First-principles data

formula; symmetry; system; method; remark; result
bixbyite In2O3; Ia-3, No. 206; indium vacancy (VIn), charge +1, spin 1, on the In site with 6 O at a mean 2.19 Å, about C1 symmetry, nucleus: In with 6 O at 2.13 to 2.20 Å, 2.17 Å from the atom with the most spin; DD-PBE0 on HSE06 geometries; "a lower, rearranged state exists; the state is in doubt"; "quadrupole coupling eQVzz/h of ¹¹⁵In -117 MHz; net spin on the atom (in its Voronoi cell) -0.004 electrons"
OH-terminated amorphous SiO2 (4.1 OH nm⁻²); -; "tetrakis(dimethylamido)hafnium adsorbed on a full inhibitor layer of (3-aminopropyl)triethoxysilane (bound by APTES + H* → SiC7H18NO2* + C2H6O; 1.4 per nm²), 1.45 nm² surface unit cell"; transition-state theory on HSE06-D3(BJ)//r2SCAN+rVV10; "not checked against measurements; one patch of a glass that a learned potential made; the slab has a lower form; with estimated vibrations"; log10 of the rate constant of molecular desorption in s⁻¹ (150 °C) 11.8